1. monoclinic NbRu2Si2Zr [Pm, monoclinic]: r2SCAN mean Bader charge (Zr) 1.65 e, mean Bader charge (Nb) 1.22 e, mean Bader charge (Ru) -0.91 e, mean Bader charge (Si) -0.53 e
2. orthorhombic Cm2Tl3Pb3 [Pmmm, orthorhombic]: r2SCAN states at the Fermi level 0.52 per eV per atom
3. orthorhombic C2Ho2Re [Pnma, orthorhombic]: r2SCAN colour CIELAB (L*) 71, colour CIELAB (a*) 2, colour CIELAB (b*) -1, colour CIELAB (C*) 2
4. La2Mg4IrAg [Amm2]: r2SCAN volume 24.0 Å³/atom